Calculated properties

Compound; Symmetry; Method; Result; lab value
Ag2LaO4; I41/a; DFT-PBE; "density 7.02 g/cm³; energy above competing phases 10 meV/atom; cohesive energy 4.42 eV/atom; states at Fermi level 0.56 per eV per atom"; -
spinel CdCr2S4; Fd-3m; PBEsol+DMFT at 600 K, paramagnetic; "largest instantaneous local moment along one axis by DMFT 3.34 μB; paramagnet's largest lasting local moment along one axis by DMFT 3.1 μB; gap of the paramagnet by DMFT 1.6 eV"; optical gap 1.6 eV (spinel, 300 K, approximate)
Na3Al2Sn2Sb; Cmcm; r2SCAN+rVV10; net magnetic moment 0.00 μB per atom; -
Ca2Ir3Al; P6_3/mmc; DFT-r2SCAN; "density 10.67 g/cm³; energy above competing phases -1 meV/atom; cohesive energy 5.50 eV/atom; states at Fermi level 0.54 per eV per atom"; -